DFT results

* LaRuC [P4/nmm]: PET-MAD-S 1.6 (machine-learned potential) (remark: without LO-TO splitting) maximum zone-center phonon frequency (no LO-TO splitting) 497 cm-1